When K2SiP2 [Ibam, orthorhombic] is calculated with r2SCAN+rVV10, the calculated bandgap is 1.49 eV. We ran DD-r2SCANH with spin-orbit coupling on Cs2PdBr4 [P4/mmm] and found that its calculated bandgap is 4.40 eV. When LiAl3O8B2 [P2_1/m, monoclinic] is calculated with DD-r2SCANH, the calculated bandgap is 10.45 eV. We ran HSE06 on dilithium polonide (Li2Po) [Fm-3m, cubic] and found that its calculated bandgap is 2.65 eV. When MnZrAs [P-62m, hexagonal] is calculated with r²SCAN, the calculated bandgap is 0.00 eV. When RhCu3Cl6 [R-3, rhombohedral] is calculated with HSE06, the calculated bandgap is 2.41 eV. We ran HSE06 on Al2TeO6 [P4_2/mnm, tetragonal] and found that its calculated bandgap is 4.29 eV. When BeAg2Cl4 [Fd-3m, cubic] is calculated with DD-RSH-CAM with spin-orbit coupling, the calculated bandgap is 5.49 eV. In experiments on TiO2 (I41/amd), the band gap is 3.2 eV (anatase, bulk value). When anatase titania [I4_1/amd, tetragonal] is calculated with HSE06, the calculated bandgap is 3.62 eV. When Be2ZnO3 [Cc, monoclinic] is calculated with r²SCAN, the calculated bandgap is 4.29 eV. When NaAs4O6Br [P6/mmm, hexagonal] is calculated with HSE06, the calculated bandgap is 4.23 eV. When BaGeCl4 [P2_1, monoclinic] is calculated with DD-r2SCANH with spin-orbit coupling, the calculated bandgap is 5.73 eV.